DFT results

Crystal & Theory & Remark & Segregation energy relative to the same defect in bulk Al$_{3}$Sc (negative = favourable) [eV] \\
\hline
diffusion of the pair of substitutional Nb and a vacancy on Al sites along the Σ5 (210)[001] symmetric tilt grain boundary in L12 Al3Sc & RPBE & not checked against measurements & -1.11 \\